Calculated properties

| Compound | Theory | Remark | Result |
|---|---|---|---|
| one Ta atom on free-standing monolayer 1H-MoS2 with two S vacancies, one in each face and as close as they can be | HSE06+rVV10 on r2SCAN+rVV10 geometries | not checked against measurements | penetration barrier through the sheet from the landing site 3.31 eV |
| single Pd atom on freestanding monolayer h-BN with one N vacancy | RPBE on r2SCAN+rVV10 geometries | not checked against measurements | activation energy for passing through the sheet from above, starting from the landing site 3.95 eV; permeation barrier through the sheet from the lower side, relative to the adsorption site where the atom lands 3.96 eV |
| Sn single atom on pristine 1T-phase ZrS2 monolayer, free-standing | r2SCAN+rVV10 | not checked against measurements; assumes that the spin changes freely | penetration barrier through the sheet from the landing site 4.08 eV |
| one Ag atom on free-standing graphene with a divacancy whose 4 rim atoms are replaced by O | rev-vdW-DF2 on r2SCAN+rVV10 geometries | not checked against measurements | penetration barrier through the sheet from the landing site 2.02 eV |
| single Rh atom on free-standing graphene with a V_C monovacancy, 2% biaxial tensile strain | r2SCAN+rVV10 | not checked against measurements; leaving the opening costs more | penetration barrier through the sheet from the landing site 2.86 eV |
| one Bi atom on free-standing pristine monolayer 1T-TiS2 | r2SCAN+rVV10 | not checked against measurements; assumes that the spin changes freely | penetration barrier through the sheet from the landing site 3.80 eV |
| Al adatom on free-standing 1L 1H-MoTe2 with one top-face Te atom exchanged for O | rev-vdW-DF2 on r2SCAN+rVV10 geometries | not checked against measurements | activation energy for passing through the sheet from above, starting from the landing site 2.59 eV; permeation barrier through the sheet from the lower side, relative to the adsorption site where the atom lands 1.53 eV |
| single In atom on free-standing graphene with a V_C monovacancy, 6% biaxial tensile strain | r2SCAN+rVV10 | not checked against measurements | penetration barrier through the sheet from the landing site 0.38 eV |